crystal, system, theory, remark, result
a free-standing (-111) film of 5 cation layers cut from monoclinic (P21/c) Hf0.5Zr0.5O2, "Hf and Zr in alternate planes, bare", PBEsol on r2SCAN+rVV10 geometries, not checked against measurements, E_surf (mean of both faces) 1.13 J/m2; ΔE_tot w.r.t. the bulk P21/c phase 309.2 meV per cation; absolute difference in E_vac between the top and bottom surfaces 0.00 eV
"freestanding (111)-oriented ZrO2 thin film 5 cation layers thick, cut from the ferroelectric orthorhombic Pca2_1 phase", "P ∥ c, 2 H2O(ads) per face and 1 H⁺ transferred (+ face → − face) per 46 Å² cell", LDA on r2SCAN+rVV10 geometries, not checked against measurements, "E_surf (mean of both faces, relative to the crystal and free H2O at 0 K) 0.24 J/m2; formation energy relative to monoclinic P21/c bulk and gas-phase H2O at 0 K 107.4 meV per cation; bulk energy of the parent phase with respect to monoclinic P21/c bulk 40.1 meV per cation; H2O uptake energy per cell with respect to the clean slab (negative values favor uptake) -7.415 eV"
"freestanding (110)-oriented HfO2 thin film 8 cation layers thick, cut from the ferroelectric orthorhombic Pca2_1 phase", "polarization along c, fluorine substituted for oxygen 2:1 on both surfaces, 3 O replaced per surface per 36 Å² cell", r2SCAN+rVV10, not checked against measurements; it may have no barrier to the lower form; only metastable, "E_surf (mean of both faces, relative to the crystal and free HF and H2O at 0 K) -0.88 J/m2; energy with respect to the bulk monoclinic (P21/c) phase and isolated HF and H2O molecules at 0 K -204.9 meV per cation; formation energy of the F-substituted slab from the clean slab and HF with loss of H2O, per O replaced by 2 F (negative if favourable) -2.240 eV; E − E_min (E_min: lowest energy found for this film) 9 meV per cation; absolute difference in E_vac between the top and bottom surfaces 0.00 eV; change in ionization potential relative to the bare film (from the bulk VBM, averaged over both surfaces) 3.72 eV"